Simulation summary

At the GFN1-xTB (tight binding) level, Al3PAs2 (I-4m2) shows a bulk modulus K of 68 GPa.
According to PET-MAD-S 1.6+D3(BJ) (machine-learned potential), trigonal Te (P3121) has a bulk modulus K of 22 GPa. In the lab, Te (P3121) shows a bulk modulus of 23.3 GPa (298 K).